Calculated properties

ordered YSc1.5Ga0.5N3 [Cm] was studied in PBEsol, where its mean electron effective mass equals 0.25 electron masses.

ordered GaP0.125As0.75Sb0.125 [Pmm2] ((001)-plane biaxial strain: +2%) was studied in HSE06@PBE, where its calculated smallest direct gap equals 0.831 eV.

HfSnO4 [P21212] was studied in PBE (remark: doubtful: it includes the strain energy of another functional's geometry), where its formation energy equals -2.52 eV per atom.

CrPtAs [P-62m] was studied in r²SCAN, where its calculated band gap equals 0.00 eV.

GaAlNSb [P3m1] was studied in HSE03, where its calculated band gap equals 0.00 eV.

Within PBEsol, VFe2Al [Fm-3m] (-1.5% uniaxial strain along [001]) is found to have a calculated band gap of 0.00 eV.

Within PBE+D3(BJ), vanadium dichloride (VCl2) [C2/m] ((001)-plane biaxial strain: +2.25%) is found to have a volume of 20.7 Å³ per atom.

Within GFN1-xTB (tight binding), AlB7N8 [Imm2] (at 8 GPa) is found to have a hole mass (harmonic mean over directions) of 1.512 m_e.

Within PBE, AgSbTi2O6 [R3] ((0001)-plane biaxial strain: -2.25%) is found to have a volume of 13.4 Å³ per atom.

HfSi7C8 [Pm] was studied in r²SCAN, where its volume equals 11.0 Å³ per atom.

ZnSnPAs [I212121] ((001)-plane biaxial strain: -1%) was studied in PBE, where its longest distance from As to its first shell of neighbours equals 2.631 Å and its strain normal to the (001) plane equals 0.937 %.

AgAlMo2O8 [P2] was studied in HSE06@PBE, where its calculated smallest direct gap equals 2.782 eV.

CaHfMoO6 [P312] was studied in PBEsol, where its mean electron effective mass equals 1.66 electron masses.

GdYSi4 [I-4m2] was studied in r2SCAN+rVV10 (remark: doubtful: it includes the strain energy of another functional's geometry), where its formation energy equals -0.60 eV per atom.

Within PBEsol, BaSrHf2O6 [Fm-3m] (+3% biaxial strain in the (001) plane, other dimensions held) is found to have a calculated band gap of 3.48 eV.

CrGa4 [C2/m] was studied in PBE, where its net magnetic moment equals 0.00 μB per atom.

ordered In0.6Ga0.2Al0.2Sb [Cm] (+1.5% uniaxial deformation along [100]) was studied in PET-MAD-S 1.6+D3(BJ) (machine-learned potential), where its volume equals 32.2 Å³ per atom.

Within PBEsol, ordered Cd0.5Zn0.5S [P-4m2] (fixed CdZnSe2 cell) is found to have a mean distance to the nearest neighbour of 2.496 Å and a mean distance from the S site to its 4 nearest neighbours of 2.536 Å.

Within LDA, Ag2Ga [P-62m] (at 3 GPa) (remark: doubtful) is found to have a density of states at the Fermi level of 0.325 states/eV per atom.

Within r²SCAN, a 2D form of zirconium(IV) sulfide (ZrS2) is found to have an ionization potential of 6.81 eV.

CuInSn [Amm2] was studied in r²SCAN, where its formation energy equals 0.11 eV per atom.

MnHgS2 [P3m1] was studied in PBEsol (remark: not the ground state), where its largest spin moment on one atom equals 4.262 μB.

lead metastannate (PbSnO3) [Pm-3m] (fixed PbTiO3 cell) was studied in revTPSS, where its hole mass (harmonic mean over directions) equals 0.594 m_e.

ε-NbN [P63/mmc] (started as P63/mmc) was studied in PBE, where its density of states within about 0.2 eV of the Fermi level equals 0.598 states/eV per atom.